| formula | symmetry | case | theory | remark | ΔHf [eV per atom] | experimental value |
|---|---|---|---|---|---|---|
| monoclinic ZnWO₄ | - | - | PBE | - | -1.93 | formation enthalpy -2.134 eV/atom (298 K) |
| WCoSi₄ | P4/mmm | - | PBE | - | -0.21 | - |
| SrGaAlTe₄ | I222 | - | MACE-MPA-0 (machine-learned potential) | - | -0.81 | - |
| MoAg | R-3m | - | r2SCAN | doubtful: it includes the strain energy of another functional's geometry | 0.56 | - |
| ZrMn6Ge6 | P6/mmm | - | PBE | - | -0.30 | - |
| La₂Mn₃AuSi₄ | P4̄m2 | - | LDA | - | -0.53 | - |
| TaHfC2 | P-6m2 | - | r2SCAN | - | -0.31 | - |
| CuIn | P4/mmm | started as Cmmm | r2SCAN | - | 0.13 | - |
| GeZrSi₂O₈ | I4̄ | - | PBEsol | doubtful: it includes the strain energy of another functional's geometry | -2.50 | - |
| Ba₃ZrSn₂O₉ | Cmmm | - | PBE | - | -2.56 | - |
| CsLaZr₂Se₆ | P6̄m2 | - | PBEsol | - | -1.34 | - |
| CuSnP₂ | I4̄2d | - | MACE-MPA-0 (machine-learned potential) | - | -0.03 | - |
| YPb₂NbO₆ | P4/mmm | - | SevenNet-l3i5 (machine-learned potential) | - | -2.08 | - |
| Sr₂SnTiO₆ | P4/mmm | - | r2SCAN | - | -2.98 | - |
| CdB₂TiO₆ | R3̄ | - | MACE-MPA-0 (machine-learned potential) | - | -2.51 | - |
| LiAuO | Fddd | - | optB88-vdW | doubtful: it relaxed to a cell whose proportions differ from the given one's by over 8% | -1.12 | - |